Computed values

monoclinic C10H18MnN4O10 (C2/m) was studied in HSE, where its computed VBM–CBM gap equals 2.7 eV.
cubic O6Ra2ReY (Fm-3m) was studied in HSE, where its computed VBM–CBM gap equals 0.8 eV.
Within r²SCAN+rVV10, tetragonal BiSn4Te5 (I4/m) is found to have a computed VBM–CBM gap of 0.0 eV.
Within HSE, monoclinic AgI4Pu (P2/m) is found to have a computed VBM–CBM gap of 2.1 eV.